Simulation summary

Pd$_6$Cu$_6$InSn$_2$ in C2/m, monoclinic was studied in WC (remark: doubtful: it includes the strain energy of another functional's geometry), where its energy of mixing ΔE$_{mix}$ (reference states: Pd$_2$Cu$_2$Sn and Pd$_2$Cu$_2$In, both in space group C2/m) equals 1.451 meV per atom.